Computed values

AlCu (R-3m), Ir substituting for Al, 1 in 16 by GGA-PBE → energy of substitution -1.0 eV
FLi<sub>2</sub>MnO<sub>2</sub> (Cc), (010)-oriented surface, 4.4 Å slab by MS2 (remark: doubtful: it includes the strain energy of another functional's geometry) → surface energy 1.4 J/m²
InGaPSb (P3m1), (11-20) surface, 6.4 Å film by PBE+D3(BJ) → theoretical smallest direct gap 0.722 eV
HfPN3 (Amm2), Si substituting for P, 1 in 6 by r2SCAN meta-GGA (remark: doubtful: the moment doesn't fit the electron count, so bands are partly filled on this k-mesh) → total magnetization of the cell 0.617 Bohr magnetons, highest spin magnetic moment among all atomic sites 0.037 Bohr magnetons
lithium thiogallate (I-42d), (110)-oriented surface, 6.0 Å slab by HSE06@PBE → electron affinity 3.2 eV
AlAsGaP (Pm) by GGA-PBEsol → bulk modulus B<sub>0</sub> 78 GPa
vanadium aluminum carbide MAX phase, neutral Al antisite on the vanadium site, 32 atoms per supercell by GGA-PBE → density of states N(E) averaged over approximately E<sub>F</sub> ± 0.4 eV 0.521 states/eV per atom
C<sub>3</sub>GeSi<sub>6</sub> (Cm) by GGA-PBEsol → density of states N(E) averaged over approximately E<sub>F</sub> ± 0.4 eV 0.131 states/eV per atom